an isolated pair of neutral F atoms, lowest electronic state found, head-on collision, by centre-of-mass energy by scalar-relativistic r2SCAN (remark: not checked against measurements) => distance of closest approach (at 1 eV) 1.119 Å, distance of closest approach (at 3 eV) 1.057 Å, distance of closest approach (at 10 eV) 0.939 Å, distance of closest approach (at 30 eV) 0.793 Å, distance of closest approach (at 100 eV) 0.614 Å, distance of closest approach (at 300 eV) 0.4476 Å
(0001) face of beta-Si3N4 carrying 6.0 NH2 sites and 6.0 NH sites per nm², band of the bend of NH bonded to two Si (mixed with the Si-N stretch of NH2 bonded to Hf and Si; the 3rd highest in wavenumber of 4 such; one mode per cell) at the reacting site before the step N-HfCl3* + NH3 → N-HfCl2(NH2)* + HCl (earlier: HfCl4 binds at N-H and loses Cl as HCl), in-plane cell area of 1.5 nm² by r2SCAN+rVV10 (remark: such values missed their lab check in r2SCAN+rVV10; less sure, as it couples to atoms that were held) => harmonic wavenumber 773 cm-1
amorphous-phase InGaZnO4, O atom (neighbours Ga at 1.96 Å (which has 4 O), Ga at 2.00 Å (4 O), Ga at 2.02 Å (5 O), In at 2.17 Å (5 O); 2.41 Å from the defect) at an O vacancy (charge +2; the missing O was bonded to 1 In, 2 Ga and 1 Zn; nearest metals In at 2.3 Å, Zn at 2.3 Å, Ga at 2.4 Å, Ga at 2.7 Å and Ga at 2.9 Å) by LAK with a full core hole on r2SCAN geometries (remark: such values missed their lab check; a learned potential made the glass; includes a lasting rearrangement of the glass) => shift of the onset of the O K-edge absorption (relative to the same atom without the defect) -0.18 eV, shift of the centroid of the O K-edge absorption (relative to the same atom without the defect) -0.38 eV
bare Ru(0001), reacted GaEt3 (split into C2H5Ga (on Ru) and 2 × C2H5 (on Ru)), coverage 0.99 per nm² by r2SCAN on r2SCAN+rVV10 geometries (remark: other products may be lower) => work function with the adsorbate 3.96 eV
bare Cu(111), Mo atom (bonded to 2 O and 2 Cl, and to 2 Cu of the surface) of intact adsorbed MoO2Cl2, coverage 1.14 per nm² by RPBE ΔSCF on r2SCAN+rVV10 geometries (remark: its lab check passed, but had no case like this; partly dissociated, with a bond stretched by over 18%; its calibration, in a metal, may not carry over; at best metastable, as a reacted form is lower; less sure for a transition metal in a compound) => core-level Mo 3d5/2 binding energy (from the Fermi level, calibrated to one measured line) 229.39 eV
the gas-phase reaction SbH2(OSiMe3) → SbH + SiMe3(OH) by PBE0-D3(BJ) (remark: not checked against measurements) => reaction enthalpy at 298 K 100.9 kJ/mol, reaction entropy at 298 K and 1 bar 142 J/(mol K)
otherwise H-covered 4H-SiC(0001), reaction B(CH3)3(g) → B(CH3)2* + CH3* (dissociative adsorption) at two neighbouring top atoms (bare Si and bare Si), A = 0.98 nm² per surface cell by rev-vdW-DF2//r2SCAN+rVV10 (remark: r2SCAN+rVV10 missed its lab check on barriers; a spin crossing wasn't calculated; its electronic state is in doubt) => transition-state energy (relative to the separated reactants) -0.76 eV
gas-phase ion-pair formation e⁻ + MoMeCl4 → MoMeCl3⁺ + Cl⁻ + e⁻ by B2GP-PLYP-D3(BJ)//ωB97X-D3(BJ) (remark: not checked against measurements) => thermochemical threshold energy at 0 K 7.01 eV
amorphous Ta2O5 with 4.7 OH/nm², reaction [C4H9S]* + HfCl4 → Cl* + [C4H9S]HfCl3* at a full inhibitor layer of butanethiol (bound by BuSH + OH* → C4H9S* + H2O; 3.1 per nm²), less one molecule per cell,, 1.27 nm² supercell, gas pressure 10 Pa by transition-state theory on optB88-vdW//r2SCAN+rVV10 (remark: not checked against measurements; an unconfirmed saddle; one patch of a glass that a learned potential made; the product can fall back, so it assumes a further step that takes 1 s; the slab has a lower form; with estimated vibrations) => log10 of the net rate per site in s⁻¹, ignoring competing reactions (150 °C) -0.4, log10 of the net rate per site in s⁻¹, ignoring competing reactions (250 °C) -0.3, log10 of the net rate per site in s⁻¹, ignoring competing reactions (350 °C) -0.3
gas-phase dissociative ionization e⁻ + Zr(vinyl)Cl3 → ZrCl3 + C2H3⁺ + 2 e⁻ by CCSD(T)//ωB97X-D3(BJ) (remark: not checked against measurements) => thermochemical threshold energy at 0 K 12.02 eV
the gas-phase dissociative electron attachment e⁻ + Ir(hfac)(CO) → Ir(CO)⁻ + hfac, hfac: hexafluoroacetylacetonato by ωB97M-V//ωB97X-D3(BJ) (remark: not checked against measurements) => thermochemical threshold energy at 0 K 2.78 eV
gaseous AsCl2(NMe2) by PBE0-D3(BJ) => shortest As-Cl distance (centre to ligand) 2.178 Å, longest As-Cl distance (centre to ligand) 2.225 Å, As-N distance (centre to ligand) 1.806 Å, intrinsic atomic orbital charge on the central As 0.85 e, Bader charge on the central As 1.42 e
CCO_ads on molybdenum (110) by rev-vdW-DF2 (remark: this method missed its lab check) => formation energy (against CH4(g), H2O(g) and H2(g)) 1.95 eV
a-In–Ga–Zn–O with cation ratio In:Ga:Zn = 5:1:3, O atom (bonded to 3 In and 1 Zn; 3.42 Å from the defect) at an O vacancy holding one H (charge -1; as H on metal; the missing O was bonded to 3 In and 1 Zn; nearest metals In at 1.7 Å, Zn at 2.1 Å, In at 2.5 Å, In at 2.6 Å and In at 3.4 Å) by LAK on r2SCAN geometries (remark: such values missed their lab check; a learned potential made the glass; it may ionize in a larger cell; metals trap two of the electrons, and in HSE06 such forms are almost never as stable as charge +1; the sign means little, as η is near 1) => quadrupole coupling C_Q of ¹⁷O 1.75 MHz
reaction ScI* → Sc* + I* on Al/Sc-terminated Al3Sc(111) precovered with 13.8 Al per nm², in-plane cell area 1.16 nm² by RPBE//rev-vdW-DF2 (remark: the saddle has no imaginary mode on a rigid slab) => activation barrier from the adsorbed reactant 1.23 eV, reverse activation barrier from the separately adsorbed products 0.01 eV
SiO2 etching by aqueous OH⁻ plus N(CH3)4⁺ (cluster Si(OSiH3)2(OH)-OSiH3, Si-O bond broken), associative reaction path, 1 M etchant as a preformed complex, 3 added explicit waters by r2SCAN-D4/SMD//B3LYP-D4 (remark: this method missed its lab check) => Gibbs energy of the reactant complex relative to the separated reactants (25 °C) -27.4 kJ/mol, Gibbs energy of the first transition state relative to the separated reactants (Si-O forms and H transfer, 25 °C) 38.1 kJ/mol, Gibbs energy of the intermediate relative to the separated reactants (adduct, 25 °C) -5.3 kJ/mol, Gibbs energy of the second transition state relative to the separated reactants (Si-O breaks, 25 °C) 14.2 kJ/mol, Gibbs energy of the product complex relative to the separated reactants (25 °C) -23.8 kJ/mol